Calculated properties

formula, system, functional, remark, initial-state Ga 1s binding-energy shift (relative to its element's mean in the defect-free film) [eV], initial-state Ga 1s binding-energy shift (relative to the same atom without the defect) [eV]
InGaZnO4 quenched into the amorphous state at 270 K ps⁻¹, "Ga atom (bonded to 4 O; to 5 O without the defect; 2.21 Å from the defect) at an O vacancy (charge +2; the missing O was bonded to 1 In, 1 Ga and 2 Zn; nearest metals Ga at 2.2 Å, In at 2.4 Å, Zn at 2.7 Å, Zn at 2.9 Å and Ga at 3.3 Å)", DFT (r2SCAN), "not checked against measurements; a learned potential made the glass; without the cell's charged background, about 0.2 eV higher per unit of positive charge; with the core hole its sign may differ", 0.29, 0.54